Simulation summary

Formula, Space group, Case, Functional, Remark, E_vac − EF [eV], measured
orthorhombic ordered Ge2.5Si1.5C, "Imm2, orthorhombic", "(010) slab, 5.4 Å thick layer", HISS, -, 4.84, -
orthorhombic nickel boride Ni2B, "Pnma, orthorhombic", "(001) slab, 9.3 Å thick layer", DFT (r2SCAN), -, 4.82, -
monoclinic rhodium manganese selenide RhMnSe4, "P2/m, monoclinic", "freestanding sheet, layer count 1", rev-vdW-DF2, -, 5.48, -
trigonal intermetallic Mg3RhCu2, "P-3m1, trigonal", "(10-10) slab, 11.4 Å thick layer", hybrid DFT (HSE06), -, 3.61, -
orthorhombic intermetallic Pt4In, "Imma, orthorhombic", "(001) slab, 20.8 Å thick layer", DFT-PBEsol, -, 4.78, -
tetragonal tantalum tungsten vanadium carbide Ta2W2VC5, "I4/mmm, tetragonal", "(110) slab, 8.7 Å thick layer", HISS, -, 3.93, -
monoclinic intermetallic Au2Ag7Ga2, "C2/m, monoclinic", "(010) slab, 12.0 Å thick layer", hybrid DFT (HSE06), -, 4.33, -
hexagonal Ta4GaGeC2, "P-6m2, hexagonal", "(11-20) slab, 7.9 Å thick layer", SOGGA, -, 4.07, -
rhombohedral palladium germanide Pd3Ge4, "R-3m, rhombohedral", "(11-20) slab, 5.9 Å thick layer", hybrid DFT (HSE06), -, 4.70, -
monoclinic AuAsTe, "C2/m, monoclinic", "(100) slab, 11.5 Å thick layer", DFT (r2SCAN), -, 4.47, -
trigonal La3N2S, "P-3m1, trigonal", "(11-20) slab, 9.5 Å thick layer", vdW-DF3-opt1, -, 2.47, -
tetragonal intermetallic Mg8Bi, "I4/mmm, tetragonal", "(100) slab, 4.9 Å thick layer", hybrid DFT (HSE06), -, 3.45, -
tetragonal lanthanum ruthenium cobalt boride LaRuCoB2, "I-4m2, tetragonal", "(100) slab, 9.4 Å thick layer", HISS+SOC, -, 4.05, -
trigonal zinc indium antimonide Zn2InSb2, "P-3m1, trigonal", "(10-11) slab, 13.4 Å thick layer", hybrid DFT (HSE06), -, 4.36, -
RhCo5Ni2, Pmmn, "(100) surface, 6.0 Å film", DFT-PBEsol, -, 5.12, -
hexagonal intermetallic ScZr3In3, "P63/m, hexagonal", "(0001) slab, 4.9 Å thick layer", r2SCAN+rVV10, -, 4.10, -
monoclinic intermetallic PdNi2Sn4, "C2/m, monoclinic", "(001) slab, 5.1 Å thick layer", DFT (r2SCAN), -, 4.43, -
cubic intermetallic Hf2MnRh, "Fm-3m, cubic", "(110) slab, 9.0 Å thick layer", DFT-PBEsol, -, 4.26, -
tetragonal intermetallic Sc8Ta, "I4/mmm, tetragonal", "(001) slab, 9.0 Å thick layer", SOGGA, -, 3.15, -
Ag4Zn5, -, "(100) film, about 8 Å thick ({110} on the underlying cubic axes)", hybrid DFT (HSE06), -, 4.01, -
MgLa3Al, Cmcm, "(001) surface, 10.9 Å film", HSE12, -, 3.17, -
hcp Hf, -, "(0001) slab, 12.5 Å thick layer", DFT (r2SCAN), -, 4.52, "Hf (P63/mmc): work function = 3.9 eV (commercially pure, 0.2-3% Zr)"
orthorhombic intermetallic Ag2Cu3Al8, "Cmmm, orthorhombic", "(110) slab, 6.8 Å thick layer", AM05, -, 4.17, -
ordered Sb2Se1.5Te1.5, -, "Sn atom occupying a Sb lattice site (SnSb) (site 1 of 4) in a sheet, x_Sn = 25%", DFT (r2SCAN), doubtful, 5.11, -
rhombohedral CoPdGe2Si2, "R3m, rhombohedral", "(11-20) slab, 5.9 Å thick layer", vdW-DF-cx, -, 4.70, -
cubic intermetallic TaRuCoZn, "F-43m, cubic", "(110) slab, 16.9 Å thick layer", DFT-PBEsol, -, 4.71, -
orthorhombic magnesium rhodium nickel antimonide Mg2RhNiSb2, "Ibam, orthorhombic", "(010) slab, 12.4 Å thick layer", DFT-PBEsol, -, 3.81, -
PdGaF6, P-1, "(010) surface, 11.2 Å film", DFT (r2SCAN), -, 9.11, -
intermetallic YbZnPb, -, "thin (10-10)-oriented layer, ca. 8 Å thick, outermost zinc exchanged for cadmium", hybrid DFT (HSE06), -, 4.28, -
Cu2In, Cmcm, "(001) surface, 4.3 Å film", DFT-PBEsol, -, 4.49, -
MgAg3In3, -, "(0001) film, about 11 Å thick (on the ordered crystal's own axes), with Sn for the outermost In", DFT (r2SCAN), -, 4.64, -
V4InAlC2, P-6m2, "(11-20) surface, 7.3 Å film", HSEsol, -, 3.85, -